We ran r²SCAN molecular dynamics on the recoil ejection of Cl from the surface of Si(100)-(2×1):H surface (one H per dimer atom) after substitution of Cl for H at 5.1 sites/nm² (T = 0 K, cell area A = 1.18 nm², outward recoil ⊥ surface, outermost Cl bound to 1 surface Si) (remark: not checked against measurements) and found that its outward E_kin of Cl after escape (estimate for 5.07 eV recoil) is 0.11 eV and its outward E_kin of Cl after escape (estimate for 6.029 eV recoil) is 1.33 eV. When the recoil ejection of Cl from the surface of initially bare Al(111), then modified (added Cl: 4.8 per nm²) (kick along the outward normal to the Cl atom, which has 1 Cl-Al bond to the surface and is outermost, 0.83 nm² cell at 0 K) is calculated with r²SCAN molecular dynamics (remark: not checked against measurements), the outward E_kin of Cl after escape (estimate for 6.594 eV recoil) is 0.47 eV and the outward E_kin of Cl after escape (estimate for 7.39 eV recoil) is 1.59 eV. We ran r²SCAN molecular dynamics on the recoil ejection of Cl from the surface of initially bare W(110), then modified (added Cl: 10.6 per nm²) (kick along the outward normal to the Cl atom, which has 1 Cl-W bond to the surface and is outermost, 0.85 nm² cell at 0 K) (remark: not checked against measurements; the fragment may still share charge with the slab where its flight was stopped) and found that its outward E_kin of Cl after escape (estimate for 3.765 eV recoil) is 0.17 eV.